Computed values

lithium metavanadate (LiVO₃) (#14), (011) facet / r2SCAN+rVV10 / ionization energy: 8.5 eV